DFT results

SC16 gallium arsenide(100) surface by r2SCAN+rVV10 → valence band maximum below the vacuum level 5.0 eV; vs lab value: GaAs (F-43m): ionisation energy 5.54 eV ((100) face, average over various surface reconstructions)
orthorhombic BaLaCuSe3(101) surface (No. 62) by r2SCAN+rVV10 → valence band maximum below the vacuum level 4.8 eV
Ca2Zr3O8 (C2/m), (100) surface by r2SCAN → valence band maximum below the vacuum level 4.6 eV
tetragonal ordered Cd0.75Zn0.25Se(102) surface (No. 121) by r2SCAN+rVV10 → valence band maximum below the vacuum level 6.0 eV